formula  symmetry  case  functional  result
B4SbAsP2  Pm  +4.5% shear strain between [010] and [001]  r²SCAN  hole mass (harmonic mean over directions) 0.314 m_e; energy relative to the unstrained cell 9.482 meV/atom; shear stress 4.949 GPa
InSH  Pm, monoclinic  ε_[001] = +2%, uniaxial  DFT-LDA  hole mass (harmonic mean over directions) 2.323 m_e
Nb5MoCu4  P4/mmm, tetragonal  -  SevenNet-l3i5 (machine-learned potential)  lowest optical phonon at the zone centre (negative if imaginary) 51.06 cm⁻¹
UAgGa  P6_3/mmc, hexagonal  -  DFT-LDA  density of states within about 0.2 eV of the Fermi level 1.591 states/eV per atom; spin polarisation near the Fermi level 42.33 %; largest spin moment on one atom 2.373 μB
Rb2KAu3Bi2  R-3m  -  PET-OMat-S (machine-learned potential)  volume 35.9 Å³ per atom
YBi  Pm-3m, cubic  -  r²SCAN  density of states within about 0.2 eV of the Fermi level 0.797 states/eV per atom
CaFeSi2  Cmcm, orthorhombic  pressure: 7.5 GPa  GGA-PBEsol  volume 15.5 Å³ per atom
Ta5Mn3  P4/mmm  +1.5% uniaxial strain along [001]  r²SCAN  lattice constant a 3.069 Å; lattice constant c 13.00 Å; density 14.51 g/cm³; mean distance to the nearest neighbour 2.654 Å; shortest distance from Ta to its first shell of neighbours 2.651 Å; longest distance from Ta to its first shell of neighbours 3.435 Å